DFT results

* wurtzite AlN (P63mc), Hf on Al's site next to Hf on Al's site, charge -2, atom: N with 2 Al at 1.76 to 1.83 Å and 2 Hf at 2.10 Å, 2.1 Å from the defect: PBEsol ΔSCF on r²SCAN geometries (remark: such values missed their lab check; less sure, as charge may have moved towards the hole) N 1s core-level binding energy shift from the defect-free crystal -2.17 eV